DFT results

With PBEsol on HSE06 geometries, we obtain for the Al–W complex (Al$_\text{Zr}$–W$_\text{Hf}$) in ordered Hf$_{0.5}$Zr$_{0.5}$O$_2$ (#7) (polar orthorhombic phase, Hf and Zr in alternate (001) planes, charge -3, spin 1, about C1 symmetry, nucleus: Hf with 7 O at 2.07 to 2.22 Å, 3.31 Å from the atom with the most spin) a Voronoi atomic spin population ρ of 0.041 electrons.
Calculations on Ti on Si's site next to interstitial O in 4H-SiC (P63mc) (4H polytype, charge -1, spin 1/2, on the quasi-cubic site of Si, about Cs symmetry, nucleus: Si with 4 C at 1.84 to 1.92 Å, 2.96 Å from the atom with the most spin) with r2SCAN on HSE06 geometries (remark: this charge is never the stable one; sensitive to the k-mesh) yield a Voronoi atomic spin population ρ of 0.065 electrons.
With r2SCAN on HSE06 geometries, we obtain for Ni at an interstitial site (Ni$_\text{i}$) in sapphire (aluminium oxide) (charge -1, spin 1/2, about C1 symmetry, nucleus: Ni with 3 O at 1.97 to 2.22 Å and 4 Al at 2.18 to 2.28 Å, part of the defect and with the most spin) (remark: this charge is never the stable one) a Voronoi atomic spin population ρ of 0.200 electrons.
With PBEsol on HSE06 geometries, we obtain for the Au–Li complex (Au$_\text{Si}$–Li$_\text{i}$) in diamond cubic elemental silicon (#227) (charge 0, spin 1, about C3v symmetry, nucleus: Si with 3 Si at 2.35 to 2.36 Å, 1 Au at 2.45 Å and 1 Li at 2.70 Å, 2.45 Å from the atom with the most spin, mean of 3 alike) (remark: the ground state is unsure) a Voronoi atomic spin population ρ of 0.193 electrons.
With DD-PBE0 on HSE06 geometries, we obtain for the Ba–Cu complex (Ba$_\text{Hf}$–Cu$_\text{i}$) in monoclinic hafnium dioxide (#14) (charge 0, spin 1/2, about C1 symmetry, nucleus: Hf with 7 O at 2.05 to 2.30 Å, 3.8 Å from the atom with the most spin) a Voronoi atomic spin population ρ of 0.004 electrons.
With r2SCAN on HSE06 geometries, we obtain for Li on Ga's site next to Si on Ga's site in beta-Ga2O3 (C2/m) (charge +1, spin 1, on the Ga site with 4 O at a mean 1.84 Å and the Ga site with 4 O at a mean 1.84 Å, about C1 symmetry, nucleus: Si with 4 O at 1.61 to 1.67 Å, part of the defect, 3.52 Å from the atom with the most spin) a Voronoi atomic spin population ρ of 0.000 electrons.
Calculations on the Al–Si complex (Al$_\text{Y}$–Si$_\text{Y}$) in C-type yttrium(III) oxide (charge 0, spin 1/2, on the Y site with 6 O at a mean 2.28 Å and the Y site with 6 O at a mean 2.28 Å, about C1 symmetry, nucleus: Si with 4 O at 1.66 to 1.69 Å, part of the defect, 3.81 Å from the atom with the most spin) with PBEsol on HSE06 geometries (remark: this charge is never the stable one) yield a Voronoi atomic spin population ρ of 0.005 electrons.
Calculations on Ni replacing Sn (Ni$_\text{Sn}$) in rutile tin(IV) oxide (#136) (charge -1, spin 3/2, about D2h symmetry, nucleus: Ni with 6 O at 2.00 to 2.03 Å, part of the defect and with the most spin) with r2SCAN on HSE06 geometries (remark: the ground state is unsure) yield a Voronoi atomic spin population ρ of 2.066 electrons.
With r2SCAN on HSE06 geometries, we obtain for the Al–vacancy complex (Al$_\text{La}$–V$_\text{O}$) in hexagonal lanthanum(III) oxide (#164) (charge -2, spin 1, on the O site with 4 La at a mean 2.39 Å, about C1 symmetry, nucleus: La with 7 O at 2.32 to 2.73 Å, 6.76 Å from the atom with the most spin) (remark: the ground state is unsure; probably depends on the cell's size) a Voronoi atomic spin population ρ of 0.011 electrons.
Calculations on the O–S complex (O$_\text{C}$–S$_\text{C}$) in diamond (carbon) (charge +1, spin 1/2, about Cs symmetry, nucleus: C with 4 C at 1.53 to 1.55 Å, 2.33 Å from the atom with the most spin, mean of 2 alike) with r2SCAN on HSE06 geometries yield a Voronoi atomic spin population ρ of 0.041 electrons.
Calculations on the Sn–vacancy complex (Sn$_\text{Ge}$–V$_\text{Si}$) in zinc-blende Si$_{0.5}$Ge$_{0.5}$ (#216) (an ordered alloy, charge -1, spin 1/2, about Cs symmetry, nucleus: Ge with 3 Si at 2.39 to 2.45 Å and 1 Sn at 3.02 Å, with the most spin, mean of 2 alike) with HSE (remark: sensitive to the k-mesh) yield a Voronoi atomic spin population ρ of 0.194 electrons, a N$_s$↑ − N$_s$↓ in the atom's PAW sphere of 0.026 electrons and a p-orbital spin population in the atom's PAW sphere of 0.093 electrons.
Calculations on the Si–Ti complex (Si$_\text{N}$–Ti$_\text{Si}$) in beta-trisilicon tetranitride (charge +2, spin 3/2, on the N site with 3 Si at a mean 1.74 Å, about Cs symmetry, nucleus: Si with 3 N at 1.73 to 1.76 Å, 2.56 Å from the atom with the most spin, mean of 2 alike) with r2SCAN on HSE06 geometries (remark: the ground state is unsure) yield a Voronoi atomic spin population ρ of 0.168 electrons.